r2SCAN meta-GGA gives a substitutional arsenic impurity at the sulfur site (AsS) (site 1 of 2) in SnPbSSe in No. 8 (substitution level 1/9) (remark: doubtful: the cells may differ in a second way, such as a distortion that only some of them made, so their differences needn't come from the stated change) a unit-cell parameter a of 7.333 Å, a unit-cell edge length b of 12.65 Å, a lattice parameter c of 7.501 Å and a ΔV/V (per-atom volumes) of -1.946 %.

r2SCAN meta-GGA gives a substitutional lead impurity at the magnesium site (PbMg) (12-fold site) in Ga3LaMg9 in No. 2 (substitution level 1/18) a unit-cell parameter a of 5.697 Å, a unit-cell edge length b of 7.610 Å, a lattice parameter c of 7.648 Å, a mean dopant-site bond length (CN = 12) of 3.194 Å and a ΔV/V (per-atom volumes) of 1.639 %.

r2SCAN meta-GGA predicts that a substitutional niobium impurity at the zirconium site (NbZr) in Rh4ZrMg2Ge in No. 123 (substitution level 1/4) has a unit-cell parameter a of 4.319 Å, a lattice parameter c of 6.379 Å, a mean dopant-site bond length (CN = 14) of 2.865 Å and a ΔV/V (per-atom volumes) of -0.643 %.

r2SCAN meta-GGA gives a substitutional indium impurity at the zinc site (InZn) in Zn2MgO3 in No. 139 (substitution level 1/10) a unit-cell parameter a of 3.041 Å, a lattice parameter c of 12.95 Å, a mean dopant-site bond length (CN = 6) of 2.190 Å and a ΔV/V (per-atom volumes) of 4.089 %.

r2SCAN meta-GGA predicts that K substituting for Ba in BaPd5 in P6/mmm (1 in 6) has a unit-cell parameter a of 5.529 Å, a lattice parameter c of 4.364 Å, a mean dopant-site bond length (CN = 18) of 3.402 Å and a ΔV/V (per-atom volumes) of -0.604 %.

HSE06 hybrid DFT predicts that Sr4PSbI2 in No. 10 has a unit-cell parameter a of 8.150 Å, a unit-cell edge length b of 4.687 Å, a lattice parameter c of 8.343 Å, a volumetric mass density of 4.174 g/cm³, a mean NN distance of 3.211 Å and a conventional unit-cell parameter β of 109.1 °.

r2SCAN meta-GGA gives Sb substituting for Sn (site 3 of 3) in SnSi3 in Pm (1 in 6) a unit-cell parameter a of 7.019 Å, a unit-cell edge length b of 4.019 Å, a lattice parameter c of 9.884 Å, a mean dopant-site bond length (CN = 4) of 2.667 Å and a ΔV/V (per-atom volumes) of -0.274 %.

r2SCAN meta-GGA predicts that a substitutional magnesium impurity at the aluminum site (MgAl) in gamma titanium aluminide (Mg doping level: 12.5%) has a unit-cell parameter a of 2.824 Å, a lattice parameter c of 4.105 Å, a mean dopant-site bond length (CN = 12) of 2.880 Å and a ΔV/V (per-atom volumes) of 1.940 %.

r2SCAN meta-GGA predicts that a substitutional indium impurity at the tin site (InSn) (site 1 of 2) in Sn3Pt12Ti in No. 123 (substitution level 1/6) has a unit-cell parameter a of 3.994 Å, a lattice parameter c of 16.03 Å, a mean dopant-site bond length (CN = 12) of 2.841 Å and a ΔV/V (per-atom volumes) of -0.152 %.

In the lab, MnAlGe (P4/nmm) shows a = 3.914, c = 5.933 Å (Cu2Sb type). DFT (PBEsol) predicts that Cu2Sb-type manganese aluminum germanide has a unit-cell parameter a of 3.849 Å and a lattice parameter c of 5.822 Å.

r2SCAN meta-GGA gives In2MgSiN4 in No. 121 a unit-cell parameter a of 4.786 Å, a lattice parameter c of 9.044 Å, a volumetric mass density of 5.421 g/cm³, a mean NN distance of 1.905 Å and an average distance from Mg to its 4 nearest neighbors of 2.131 Å.

r2SCAN meta-GGA gives Li2AuSn2 in Fddd a unit-cell parameter a of 6.447 Å, a unit-cell edge length b of 6.477 Å and a lattice parameter c of 19.88 Å.

r2SCAN meta-GGA predicts that PdTi2Si2 in No. 127 has a unit-cell parameter a of 6.238 Å and a lattice parameter c of 3.781 Å.

r2SCAN meta-GGA predicts that ordered Ge1.5Si1.5N4 in No. 143 has a unit-cell parameter a of 7.974 Å and a lattice parameter c of 5.791 Å.

r2SCAN meta-GGA gives a substitutional lead impurity at the bismuth site (PbBi) in Bi3Sr5 in No. 193 (substitution level 1/12) a unit-cell parameter a of 9.755 Å, a lattice parameter c of 7.552 Å, a mean dopant-site bond length (CN = 11) of 3.716 Å and a ΔV/V (per-atom volumes) of 0.278 %.

r2SCAN meta-GGA predicts that Ti4WC4N in R-3m has a unit-cell parameter a of 3.046 Å and a lattice parameter c of 37.43 Å.

r2SCAN meta-GGA gives a substitutional cadmium impurity at the antimony site (CdSb) in Hf2Sb in No. 139 (substitution level 1/16) a unit-cell parameter a of 3.685 Å, a lattice parameter c of 9.563 Å, a mean dopant-site bond length (CN = 10) of 3.068 Å and a ΔV/V (per-atom volumes) of -0.150 %.

HSE06 hybrid DFT gives a substitutional manganese impurity at the cadmium site (MnCd) in CdCN2 (cadmium cyanamide) in No. 166 (Mn doping level: 25%) a unit-cell parameter a of 3.521 Å, a lattice parameter c of 14.44 Å, a mean dopant-site bond length (CN = 6) of 2.288 Å and a ΔV/V (per-atom volumes) of -3.048 %.

r2SCAN meta-GGA predicts that a substitutional iron impurity at the aluminum site (FeAl) (site 3 of 3) in Al2Ti in No. 65 (substitution level 1/24) has a unit-cell parameter a of 3.906 Å, a unit-cell edge length b of 12.06 Å, a lattice parameter c of 3.973 Å, a mean dopant-site bond length (CN = 12) of 2.776 Å and a ΔV/V (per-atom volumes) of -0.636 %.

r2SCAN meta-GGA gives Se substituting for S in La6SbTe3S2 in C2/m (1 in 6) a unit-cell parameter a of 7.679 Å, a unit-cell edge length b of 13.30 Å, a lattice parameter c of 7.862 Å, a mean dopant-site bond length (CN = 6) of 3.074 Å and a ΔV/V (per-atom volumes) of 0.595 %.

DFT (PBEsol) gives a substitutional silver impurity at the tungsten site (AgW) in tetragonal tungsten trioxide in No. 130 (substitution level 1/8) a unit-cell parameter a of 5.300 Å, a lattice parameter c of 7.681 Å, a mean dopant-site bond length (CN = 5) of 1.987 Å and a ΔV/V (per-atom volumes) of -0.509 %.

r2SCAN meta-GGA predicts that Bi substituting for Te (3-fold site) in BaYAgTe3 in Cmcm (1 in 18) has a unit-cell parameter a of 4.518 Å, a unit-cell edge length b of 15.14 Å, a lattice parameter c of 11.50 Å, a mean dopant-site bond length (CN = 3) of 3.057 Å and a ΔV/V (per-atom volumes) of -0.108 %.

r2SCAN meta-GGA gives Sc substituting for Zr in ZrSnS4 in P21 (1 in 4) a unit-cell parameter a of 6.327 Å, a unit-cell edge length b of 6.069 Å, a lattice parameter c of 6.926 Å, a mean dopant-site bond length (CN = 7) of 2.688 Å and a ΔV/V (per-atom volumes) of -0.139 %.

r2SCAN meta-GGA gives a substitutional rhodium impurity at the cobalt site (RhCo) (next to 9 Co and 3 Fe) in Ni2Co3Fe2 in No. 160 (Rh doping level: 8.33%) a unit-cell parameter a of 2.504 Å, a lattice parameter c of 43.23 Å, a mean dopant-site bond length (CN = 12) of 2.527 Å and a ΔV/V (per-atom volumes) of 1.602 %.